compound, symmetry, case, method, remark, result
V2RhPt, Cmmm, -, r2SCAN+SOC, -, density of states within about 0.4 eV of the Fermi level 0.842 states/eV per atom
(100) HgSnS₂ surface, P1̄, 7.5 Å thick film, DFT-HSE06, doubtful, work function 4.98 eV